First-principles data

GePd9Ti2 (No. 123), Zn_Pd (site 3 of 4), 1 out of 36; r²SCAN+SOC (remark: doubtful: it includes the strain energy of another functional's geometry); substitution energy E_sub 0.20 eV
NiYZn11 (No. 2), V_Zn^{×} (next to 10 Zn), supercell size: 26 atoms; r²SCAN+rVV10; density of states N(E) averaged over approximately E_F ± 0.4 eV 0.388 states/eV per atom
CuAl2-type BCr2, Cl_B, 1 out of 8; r²SCAN; density of states N(E) averaged over approximately E_F ± 0.4 eV 0.790 states/eV per atom
cristobalite-type NOP (No. 24), O_i^{×}, supercell size: 48 atoms; r²SCAN+rVV10; computed largest energy gap near the Fermi level 4.963 eV; computed E_gap (HOMO-LUMO) 4.963 eV
cubic PdSe2; LDA; density of states N(E) averaged over approximately E_F ± 0.4 eV 0.585 states/eV per atom
H4K2Pt (No. 136), (100) surface plane, film thickness 5.6 Å; GGA-PBEsol; E_surf 0.22 J m⁻²
Y6Au5Sn (Cmmm), (010) surface, 7.6 Å film; HSE; computed energy gap 0.00 eV
CdS (No. 160), (11-20) surface plane, film thickness 6.2 Å; r²SCAN+D3(BJ); ionisation energy 6.24 eV [experiment: CdS (P63mc): ionisation energy = 7.21 eV]
PtSi2V2 (No. 127), Mo_V, 1 out of 12; PET-OMat-S (machine-learned potential); substitution energy E_sub 0.45 eV
NbTi3O8 (Pmm2), neutral Ti vacancy (site 3 of 3), 24-atom cell; r²SCAN+SOC; density of states N(E) averaged over approximately E_F ± 0.4 eV 0.414 states/eV per atom
BiTe4Tl5 (No. 12); r²SCAN; ΔH_f -0.32 eV atom⁻¹
RbCaH2F (P4/mmm), Mg substituting for Ca, 1 in 6; HSE; computed largest energy gap near the Fermi level 4.077 eV; computed E_gap (HOMO-LUMO) 4.077 eV
RbAgF2 (R-3m); PET-MAD-S 1.6 (machine-learned potential) (remark: without LO-TO splitting); highest optical phonon frequency at Γ 487 cm-1
CaSSeSn (No. 119); PET-MAD-S 1.6+D3(BJ) (machine-learned potential); volume 25.0 Å³/atom
Ag3Cu2 (No. 139), (110) surface plane, film thickness 5.9 Å; LDA; work function 4.83 eV
Cs3H5Mn (No. 140); r²SCAN+rVV10; maximum spin magnetic moment on a single atom 3.684 Bohr magnetons
Co6Cu (No. 12), Ga_Co (next to 10 Co and 2 Cu), 1 out of 30; GGA-PBEsol; cell parameter a 8.186 Å; lattice parameter b 2.462 Å; c lattice constant 7.399 Å; average of the 12 shortest interatomic distances from the doping site 2.502 Å; per-atom volume change ΔV/V_0 0.549 %
Au6GeSr (No. 166), (10-10) surface plane, film thickness 9.9 Å; HISS (remark: doubtful: it includes the strain energy of another functional's geometry); E_surf 0.54 J m⁻²
S8Si3Zr (No. 164); rVV10; C44 9.11 GPa; highest Gamma-point phonon wavenumber of the calculated cell 480.6 cm-1; Poisson's ratio ν_H in the Hill approximation 0.265
MoSi4Ti2V4W (No. 8); PET-OMAD-S (machine-learned potential); ΔH_f -0.29 eV atom⁻¹
HfPtSi (No. 62), Ge_Si, 1 out of 8; r²SCANh; computed E_gap (HOMO-LUMO) 0.000 eV
CaHI, sheet; LDA; electron affinity 2.94 eV
CsNaPo (No. 129), (100) surface plane, film thickness 8.0 Å; r²SCAN; ionisation energy 3.86 eV
GeSiCSn (I212121), neutral Si-on-C antisite, 32-atom cell, from the pure elements; HSE; energy of formation -0.08 eV
Ag2SeSiTe2 (No. 36), (010) surface plane, film thickness 3.7 Å; r²SCAN; computed energy gap 1.74 eV
CSY2 (No. 166), Cu_i^{×}, 28-atom supercell, referenced to the pure elements; LDA (remark: doubtful: it includes the strain energy of another functional's geometry); energy of formation 1.49 eV
PtSb2Zr6 (No. 157); HSE; density of states N(E) averaged over approximately E_F ± 0.4 eV 0.491 states/eV per atom
AuBiSn (No. 156), (11-20) surface plane, film thickness 8.4 Å; GGA-PBEsol; ⟨d_NN⟩ 2.782 Å; separation of the film's two opposite outermost atomic planes 6.159 Å; min. internuclear distance 2.726 Å
C4Ti7V (No. 160), Vac_C^{×} (next to 6 Ti), supercell size: 24 atoms; r²SCAN; mean outward displacement of first-shell atoms from the defect site 0.023 Å; max. displacement of host atoms 0.089 Å
S2SmTl (No. 166), (11-20) surface plane, film thickness 4.1 Å; GGA-PBEsol; density of states N(E) averaged over approximately E_F ± 0.2 eV 2.115 states/eV per atom; DOS spin polarization near E_F 98.58 %; maximum spin magnetic moment on a single atom 5.252 Bohr magnetons
CsCl-type LaTl (No. 221), V_La^{×}, supercell size: 32 atoms, chemical potential limit: La-rich; PET-MAD-S 1.6 (machine-learned potential); energy of formation 1.57 eV
Ge2InPd7 (No. 139), (100) surface plane, film thickness 8.0 Å; r²SCAN (remark: doubtful); density of states N(E) averaged over approximately E_F ± 0.2 eV 0.303 states/eV per atom